First-principles data

| crystal | space group | theory | remark | E_form [eV atom⁻¹] |
|---|---|---|---|---|
| trigonal Ti2PtS4Se2 | P3m1 | rSCAN | doubtful: it includes the strain energy of another functional's geometry | -1.11 |
| BaCaFe | P21/m | PET-OMat-S (machine-learned potential) | - | 0.26 |
| monoclinic Ba3Sr3S2Se4 | C2 | SCAN+rVV10 | - | -2.38 |
| orthorhombic AgGaSeTe | I2_12_12_1 | DFT-r2SCAN | - | -0.43 |
| orthorhombic PtPbS | Pca2_1 | PET-MAD-S 1.6 (machine-learned potential) | - | -0.44 |
| trigonal Ga3SbN3As | P3m1 | MACE-MPA-0 (machine-learned potential) | - | -0.08 |
| rhombohedral InGa4N2As3 | R3m | DFT-r2SCAN | - | -0.09 |
| trigonal Li2BaSrSb2 | P-3m1 | DFT-r2SCAN | - | -1.14 |